compound, space group, functional, shear modulus [GPa], elastic modulus (E) [GPa]
Ti8Nb3SbO26, "P2/m, monoclinic", r2SCAN meta-GGA, 69, 184
CaGeWO6, "Pna21, orthorhombic", r2SCAN meta-GGA, 95, 236
ordered ZrSiSe0.5S0.5, "P4mm, tetragonal", r2SCAN meta-GGA, 76, 185
Hf2Nb3BeGeSi2, Pnma, DFT (PBEsol), 116, 285
Nb3Ir2SnO, "Fd-3m, cubic", r2SCAN meta-GGA, 87, 232
Cr2GaN, "P63/mmc, hexagonal", r2SCAN meta-GGA, 111, 268
Zr5OsTe3, C2/m, r2SCAN meta-GGA, 32, 84
Ba2GaTaO6, "P63mc, hexagonal", r2SCAN meta-GGA, 81, 208
Ni9IrGe2, "Cmmm, orthorhombic", r2SCAN meta-GGA, 81, 216
CaLu2O4, "Pnma, orthorhombic", r2SCAN meta-GGA, 75, 187
ZnAlON, P42/m, r2SCAN meta-GGA, 65, 172
Ta4Nb2PdTe, "Cmcm, orthorhombic", DFT (PBEsol), 30, 83